With DFT (LDA), we obtain for Ti4V3N7 (C2/m) (ε_[100] = +1%, uniaxial) a density of states within about 0.4 eV of the Fermi energy of 0.500 states/eV per atom, a strain energy of 1.272 meV atom⁻¹ and a tension-positive uniaxial stress of 4.228 GPa.